Calculated properties

At the r²SCAN level, AlZnPtSc (F-43m, No. 216) shows a 11 component of the elastic stiffness tensor in Voigt notation of 157 GPa, a 12 component of the elastic stiffness tensor in Voigt notation of 123 GPa and a 44 component of the elastic stiffness tensor in Voigt notation of 66.6 GPa. According to r²SCAN+rVV10, Cd<sub>2</sub>Ba<sub>3</sub>As<sub>4</sub> (C2/m, No. 12) has a 46 component of the elastic stiffness tensor in Voigt notation of 5.3 GPa. According to r²SCAN, NiPt3Al2 (Cmmm) has a 44 component of the elastic stiffness tensor in Voigt notation of 44.2 GPa, a 55 component of the elastic stiffness tensor in Voigt notation of 118 GPa and a 66 component of the elastic stiffness tensor in Voigt notation of 138 GPa. According to r²SCAN, IrZr<sub>3</sub>N (Cmcm, No. 63) has a 44 component of the elastic stiffness tensor in Voigt notation of 69.2 GPa, a 55 component of the elastic stiffness tensor in Voigt notation of 111 GPa and a 66 component of the elastic stiffness tensor in Voigt notation of 112 GPa.